First-principles data

crystal  case  theory  remark  log10 of the uptake rate on W(110) over that on SiO2 (150 °C)
bare W(110) vs. a-SiO2 (4.1 OH/nm²)  initial uptake of tetrakis(ethylmethylamido)hafnium after the inhibitor acetic acid (100 Pa; a full layer wherever it stays), at 10 Pa precursor  transition-state theory on optB88-vdW//r²SCAN+rVV10 (no better than guessing on published processes)  r2SCAN+rVV10 missed its lab check on sticking probabilities; first steps on ideal surfaces, not a film's selectivity; one patch of a glass that a learned potential made; the slab has a lower form; this approach missed its lab check on selectivity; uptake on SiO2 is rough; uptake on W(110) is rough  -42.6